1. amorphous In-Ga-Zn oxide (In:Ga:Zn = 5:1:6), In atom (bonded to 5 O and 1 H; to 5 O without the defect; 2.42 Å from the defect) at an O vacancy with one H 2.4 Å away (charge -1; as H on metal; the missing O was bonded to 1 In and 2 Zn; the metals nearest to the vacant site are Zn at 1.5 Å, Zn at 1.6 Å, In at 2.4 Å, Zn at 2.8 Å and Zn at 2.9 Å): DFT-r2SCAN (remark: not checked against measurements; a learned potential made the glass; it may ionize in a larger cell; metals trap two of the electrons, and in HSE06 such forms are almost never as stable as charge +1; without the cell's charged background, about 0.2 eV higher per unit of positive charge; with the core hole its sign may differ) In 1s XPS binding energy shift (initial-state approximation) referenced to the mean of all In sites in the defect-free film 0.07 eV, In 1s binding energy shift in the initial-state approximation, relative to the same atom without the defect 0.21 eV
2. amorphous In-Zn oxide (In:Zn = 2:1), In atom (bonded to 5 O; 2.43 Å from the defect) at an O vacancy (charge +2; the missing O was bonded to 3 In and 1 Zn; nearest metals Zn at 2.1 Å, In at 2.4 Å, In at 2.5 Å, In at 3.0 Å and Zn at 3.7 Å): DFT-r2SCAN (remark: not checked against measurements; a learned potential made the glass; includes a lasting rearrangement of the glass; without the cell's charged background, about 0.2 eV higher per unit of positive charge; with the core hole its sign may differ) In 1s XPS binding energy shift (initial-state approximation) referenced to the mean of all In sites in the defect-free film 0.23 eV, In 1s binding energy shift in the initial-state approximation, relative to the same atom without the defect -0.22 eV
3. amorphous oxide of In and Ga in the atomic ratio 3:1, In atom (neighbours O at 2.07, 2.11, 2.16 and 2.20 Å; H at 1.79 Å; nearest metal In at 3.36 Å; 1.79 Å from the defect) at interstitial H (charge -1; as H on metal; nearest metals In at 1.8 Å, In at 1.9 Å, In at 3.0 Å, In at 3.1 Å and In at 3.1 Å): DFT-r2SCAN (remark: not checked against measurements; a learned potential made the glass; usually not the lowest form at this charge; without the cell's charged background, about 0.2 eV higher per unit of positive charge; with the core hole its sign may differ) In 1s XPS binding energy shift (initial-state approximation) referenced to the mean of all In sites in the defect-free film 0.08 eV, In 1s binding energy shift in the initial-state approximation, relative to the same atom without the defect -0.18 eV
4. amorphous oxide of In and Zn in the atomic ratio 5:1, In atom (neighbours O at 2.06, 2.13, 2.27 and 2.30 Å; H at 1.82 Å; nearest metal Zn at 3.29 Å; 1.82 Å from the defect) at an O vacancy holding one H (charge -1; as H on metal; the missing O was bonded to 4 In; nearest metals In at 2.0 Å, In at 2.2 Å, In at 2.3 Å, In at 2.4 Å and Zn at 3.3 Å): DFT-r2SCAN (remark: not checked against measurements; a learned potential made the glass; it may ionize in a larger cell; metals trap two of the electrons, and in HSE06 such forms are almost never as stable as charge +1; without the cell's charged background, about 0.2 eV higher per unit of positive charge; with the core hole its sign may differ) In 1s XPS binding energy shift (initial-state approximation) referenced to the mean of all In sites in the defect-free film 0.44 eV, In 1s binding energy shift in the initial-state approximation, relative to the same atom without the defect 0.09 eV
5. amorphous oxide of In and Ga in the atomic ratio 2:1, In atom (bonded to 6 O; 3.92 Å from the defect) at an O vacancy holding two H (charge 0; as two H on metals; the missing O was bonded to 1 In and 2 Ga; nearest metals Ga at 2.0 Å, Ga at 2.1 Å, In at 2.4 Å, In at 2.9 Å and Ga at 3.6 Å): DFT-r2SCAN (remark: not checked against measurements; a learned potential made the glass; with the core hole its sign may differ) In 1s XPS binding energy shift (initial-state approximation) referenced to the mean of all In sites in the defect-free film -0.14 eV, In 1s binding energy shift in the initial-state approximation, relative to the same atom without the defect -0.02 eV
6. amorphous In-Ga-Zn oxide (In:Ga:Zn = 3:2:1), In atom (bonded to 6 O; 2.58 Å from the defect) at interstitial H (charge +1; as a hydroxyl; nearest metals In at 2.6 Å, In at 2.6 Å, Ga at 2.6 Å, Ga at 2.7 Å and In at 3.0 Å): DFT-r2SCAN (remark: not checked against measurements; a learned potential made the glass; without the cell's charged background, about 0.2 eV higher per unit of positive charge; with the core hole its sign may differ) In 1s XPS binding energy shift (initial-state approximation) referenced to the mean of all In sites in the defect-free film 0.52 eV, In 1s binding energy shift in the initial-state approximation, relative to the same atom without the defect 0.42 eV
7. amorphous oxide of In and Zn in the atomic ratio 1:1, In atom (bonded to 4 O; 3.90 Å from the defect) at an O vacancy holding two H (charge 0; as two H on metals; the missing O was bonded to 3 In; nearest metals In at 1.9 Å, In at 2.3 Å, In at 2.4 Å, Zn at 3.2 Å and Zn at 3.3 Å): DFT-r2SCAN (remark: not checked against measurements; a learned potential made the glass; includes a lasting rearrangement of the glass; with the core hole its sign may differ) In 1s XPS binding energy shift (initial-state approximation) referenced to the mean of all In sites in the defect-free film 0.32 eV, In 1s binding energy shift in the initial-state approximation, relative to the same atom without the defect -0.16 eV
8. amorphous In-Ga-Zn-O (In:Ga:Zn = 2:3:1), In atom (bonded to 5 O; 3.85 Å from the defect) at an O vacancy (charge +2; the missing O was bonded to 1 In, 2 Ga and 1 Zn; nearest metals In at 2.0 Å, Ga at 2.0 Å, Zn at 2.2 Å, Ga at 2.4 Å and Ga at 3.4 Å): DFT-r2SCAN (remark: not checked against measurements; a learned potential made the glass; includes a lasting rearrangement of the glass; without the cell's charged background, about 0.2 eV higher per unit of positive charge; with the core hole its sign may differ) In 1s XPS binding energy shift (initial-state approximation) referenced to the mean of all In sites in the defect-free film 0.30 eV, In 1s binding energy shift in the initial-state approximation, relative to the same atom without the defect -0.09 eV